Compound	Space group	System	Theory	Remark	Result
Al5W	P6322	interstitial O next to a vacancy of W	LAK + defect scattering theory	not checked against measurements; only the initial slope, as a whole at.% may add far less	isotropic average of the dilute-limit defect resistivity per at.% 116 μΩ cm per at.%
HfZrO4	Pc	complex of a substitutional nitrogen impurity at the oxygen site and a substitutional aluminum impurity at the zirconium site (NO–AlZr), polar orthorhombic phase, Hf and Zr in alternate (001) planes, charge -1, spin 1/2, on the O site with 1 Hf and 2 Zr at a mean 2.11 Å, about C1 symmetry, nucleus: Hf with 6 O at 2.02 to 2.32 Å and 1 N at 2.22 Å, 2.22 Å from the atom with the most spin	DD-PBE0 on HSE06 geometries	-	Voronoi spin population of the atom -0.003 electrons
4H-SiC	-	substitutional ruthenium impurity at the silicon site (RuSi), 4H polytype, charge -1, spin 1/2, on the hexagonal site of Si, about Cs symmetry, nucleus: C with 4 Si at 1.88 to 1.90 Å, 4.77 Å from the atom with the most spin, mean of 2 alike	r²SCAN on HSE06 geometries	-	Voronoi spin population of the atom 0.019 electrons
gaseous MoF5(OH)	-	name: pentafluoro(hydroxo)molybdenum	binary-encounter-Bethe (BEB) theory on G0W0 levels//ωB97X-D3(BJ)	not checked against measurements	total electron-impact ionization cross section at 15 eV 0.0714 Å²; total electron-impact ionization cross section at 20 eV 1.70 Å²; total electron-impact ionization cross section at 30 eV 5.31 Å²; total electron-impact ionization cross section at 50 eV 9.21 Å²; total electron-impact ionization cross section at 70 eV 10.9 Å²; total electron-impact ionization cross section at 100 eV 11.8 Å²
NaCl-type Zn0.67Mg0.33O with Si on 4.17% of cation sites, compensated by 4.17% cation-site vacancies	-	σ = 0, single SQS configuration, Zn28Mg16Si2O48	LDA	the same calculation in r2SCAN+rVV10 missed its lab check	energy above the wurtzite phase -2.0 meV per formula unit
amorphous oxide of Ga and Zn in the atomic ratio 2:1	-	Zn atom (bonded to 4 O; 3.87 Å from the defect) at an O vacancy (charge 0; the missing O was bonded to 2 Ga and 1 Zn; nearest metals Ga at 1.5 Å, Ga at 1.6 Å, Zn at 1.6 Å, Zn at 3.7 Å and Ga at 3.8 Å)	LAK on r²SCAN geometries	such values missed their lab check; a learned potential made the glass; the sign means little, as η is near 1	QCC C_Q for Zn-67 -20.7 MHz
bare WC(0001), ending in W	-	etch step CHF3(g) → CHF2 (on 3 W) + F (on 3 W) (CHF3 breaking its C-F bond), 0.88 nm² cell	RPBE//r²SCAN+rVV10	not checked against measurements	activation energy Ea, referenced to the adsorbed state 1.33 eV; energy of the TS referenced to the separated reactants 1.56 eV; activation energy of the reverse reaction 2.16 eV; overall energy barrier (largest energy rise from any state to any later state) 1.56 eV
IrSi	Pnma	one added atom of indium, occupying an Ir site after displacing its Ir atom	r²SCAN	-	In Bader charge 0.88 e; local magnetic moment on In 0 μ_B; defect relaxation volume 27.0 Å3; nearest In–Si separation 2.64 Å; nearest In–Ir separation 2.65 Å
clean (111) surface of Cu2O	-	C atom (in C11H19O2; bonded to H and 2 C) of reacted 2,2,6,6-tetramethyl-3,5-heptanedione (enol) (split into C11H19O2 (on Cu) and H (on O)), adsorption density 0.81 nm⁻²	r²SCAN+rVV10	another termination may be more stable; the surface is metastable, as it has a lower form; includes a rearrangement of the slab; other products may be lower	internuclear distance of the carbon-hydrogen bond 1.08 Å; C-C bond length (min) 1.40 Å; longest C–C bond length 1.41 Å; Δz above the uppermost heavy atom of the adsorbate-free surface 2.8 Å
otherwise H-terminated Ge(001)-(2×1)	-	reaction Si2Cl6(g) → Si2Cl5* + Cl* (dissociative adsorption) at the two atoms of one dimer (bare Ge and bare Ge), 2.56 nm² supercell	HSE06-D3(BJ)//r²SCAN+rVV10	not checked against measurements	adsorption energy prior to reaction, negative for binding -0.77 eV; reaction energy from separated reactants to product -2.23 eV
isolated slab with 5 metal-atom layers built from bulk ferroelectric Pca21 HfO2 in the (111) orientation	-	polarization along the c axis, (1×2) surface cell, 1 O²⁻ added to the positive side and 1 removed from the negative side per 90 Å²	r²SCAN+rVV10	not checked against measurements; the k-mesh can miss a band edge	electron affinity (EA) on the face with positive polarisation charge 2.86 eV
MoCl4* → MoCl3* + Cl* on Mo(321) precovered with 7.2 CH3/nm²	-	supercell area of 1.11 nm²	harmonic transition-state theory on r²SCAN+rVV10//rev-vdW-DF2	the same calculation in rev-vdW-DF2 missed its lab check on clean surfaces' barriers; the saddle has no imaginary mode on a rigid slab; the layer rearranges into a higher form than its reference, and a lower one may exist; the search may have missed a lower arrangement of the layer; may be too fast, as any rise to the separated fragments isn't counted	base-10 logarithm of the reaction probability per incident gas molecule at 300 °C, if not blocked by the layer 0.0
near-surface diffusion of atomic B into the Cu(100) slab	-	1.7 × 10¹⁴ B atoms/cm², migration from the most favorable site no deeper than 2.15 Å to the most favorable one 2.15–4.3 Å deep	rev-vdW-DF2	not checked against measurements; a host atom moved far off its site; metastable, as a structure with a displaced host atom lies lower; a whole plane shifted sideways, so it may depend on the slab's size	overall barrier height excluding zero-point energy 0.84 eV; zero-point energy (ZPE) contribution to the activation barrier -0.01 eV; kinetic prefactor (300 °C) 5.7e+12 s⁻¹
S diffusion along the fcc-Rh (001) Σ5 twist grain boundary	-	-	GGA-PBEsol	the same calculation in r2SCAN missed its lab check	energy penalty for substitutional occupancy by S relative to its most stable state there 0.00 eV; E(S_Rh + V_Rh pair) − E(most stable S state there) 0.83 eV; ΔE of the S interstitial or interstitialcy vs. the most stable S configuration there 0.09 eV
Si3N4(0001) (β phase, NH2: 6.0 nm⁻², NH: 6.0 nm⁻²)	-	Hf atom (in a molecule with no bond to the surface; bonded to 2 Cl and 10 C) of intact adsorbed HfCp2Cl2, adsorption density 0.67 nm⁻²	r²SCAN+rVV10	-	d_min(Hf–Cl) 2.39 Å; longest Hf–Cl bond 2.43 Å; d_min(Hf–C) 2.48 Å; longest Hf–C bond 2.52 Å; Δz above the uppermost heavy atom of the adsorbate-free surface 3.9 Å
O vacancy plus H close to the interface between Al2O3 and the (0001) face of GaN	-	GaN(0001)/a-Al2O3, Ga face, interface 1, distance 1.1 Å into a-Al2O3	HSE	one site in one model; the passivant doesn't stay bonded at the defect	spin-only total magnetic moment of the supercell, charge state +3 0.00 μ_B; length of the shortest bond formed by the H atom, with O, charge state +3 0.958 Å; q_IAO(H), charge state +3 0.39 e
beta-Ga2O3	C2/m	complex of a substitutional zinc impurity at the gallium site and a substitutional zinc impurity at the gallium site (ZnGa–ZnGa), charge -1, spin 1/2, on the Ga site with 4 O at a mean 1.84 Å and the Ga site with 4 O at a mean 1.84 Å, about Cs symmetry, nucleus: Ga with 4 O at 1.83 to 1.87 Å, 3.55 Å from the atom with the most spin, mean of 2 alike	r²SCAN on HSE06 geometries	-	nuclear quadrupole coupling constant (NQCC) of gallium-69 14.4 MHz; Voronoi spin population of the atom -0.001 electrons
dissociation of adsorbed Hf(CH3)2 to adsorbed Hf(CH3) and CH3 on Si-terminated HfSi(210) (lattice constants b < c < a)	-	-	RPBE//rev-vdW-DF2	this method puts whole depositions too far uphill	reaction energy with each species adsorbed separately 1.17 eV
clean Pt(111)	-	ordered monolayer of the thiol C11H24OS (R-SH → RS* + ½ H2, R = 11-hydroxyundecyl), molecular coverage 4.28 nm⁻², 2 per periodic cell	rev-vdW-DF2	this kind of calculation missed its lab check; such tilts were far too large	tail tilt ⟨θ⟩ from the surface normal 40.5 degrees
In_6 cluster on 1L-MoSe2	-	lowest-energy isomer identified, without surface reaction	HSE06+D3(BJ)//r²SCAN+rVV10	the same calculation in r2SCAN+rVV10 missed its lab check; a larger cell may hold a lower, longer shape	average adatom–adatom binding energy per atom of the cluster, isolated-adatom reference (positive = attractive) 0.43 eV; cohesive energy per atom of the adsorbed cluster, including its bonding to the surface, vs. free atoms (positive = bound) 1.96 eV; E_frag (4 + 2 atoms, fragments adsorbed) 1.19 eV
cubic Sc2O3	Ia-3	complex of a substitutional zirconium impurity at the scandium site and a substitutional aluminum impurity at the scandium site (ZrSc–AlSc), charge -1, on the Sc site with 6 O at 2.12 Å and the Sc site with 6 O at 2.08 to 2.16 Å, atom: Al with 6 O at 1.89 to 1.99 Å, part of the defect	r²SCAN	-	net Bader charge on Al in the ground state 2.52 e
zinc-blende GeSi	-	phosphorus interstitial defect (P(i)), modeled as ordered, charge state q = -1, no phonon scattering by electrons or holes	r²SCAN + T-matrix and Boltzmann transport	this method missed its lab check on dopants that give free carriers; the real, disordered material conducts heat much less well	defect density required to reduce the lattice thermal conductivity by 10% at 300 K 1.2e+18 per cm³; defect density required to reduce the lattice thermal conductivity by 50% at 300 K 1.9e+19 per cm³
Co	Fm-3m	freestanding (111) thin film (t = 4 nm), 20-monolayer film, J ∥ [1-21], 300 K	r²SCAN on rescaled PBEsol geometries	not checked against measurements; a lower magnetic state may have been missed	Sharvin conductance per unit width with EF shifted by -0.2 eV 56.4 G₀/nm; Sharvin conductance per unit width with EF shifted by -0.1 eV 56.5 G₀/nm; Sharvin conductance per unit width with EF shifted by +0.1 eV 57.1 G₀/nm; Sharvin conductance per unit width with EF shifted by +0.2 eV 58.4 G₀/nm
amorphous In-Ga oxide (In:Ga = 3:1)	-	In atom (bonded to 6 O at 2.02 to 2.60 Å), defect-free, quenched sample 7	r²SCAN	such values missed their lab check, which had only other elements; a learned potential made the glass	¹¹⁵In nuclear quadrupole coupling constant (C_Q) 348 MHz; asymmetry parameter of the nuclear quadrupole interaction 0.81